When CsSn$_{2}$Te$_{6}$Tl (P1) (temperature: 300) is calculated with Boltzmann equation in r2SCAN, the mean ratio of phonon line width to phonon frequency at 300 K (DFT-BTE, r2SCAN) is 8.4 %.